An O atom (bonded to 2 In, 1 Ga and 1 Zn; 3.41 Å from the defect) at interstitial H (charge +1; as a hydroxyl; nearest metals In at 2.4 Å, In at 2.6 Å, Zn at 2.8 Å, Zn at 2.8 Å and Ga at 2.8 Å) in a-InGaZnO4 (cooling rate 270 K/ps) was studied in r2SCAN meta-GGA (remark: not checked against measurements; a learned potential made the glass; without the cell's charged background, about 0.2 eV higher per unit of positive charge; with the core hole its sign may differ), where its initial-state chemical shift of the O 1s binding energy from its mean in the defect-free film equals -0.11 eV and its initial-state oxygen 1s core-electron binding energy minus that of the same atom without the defect equals 0.15 eV.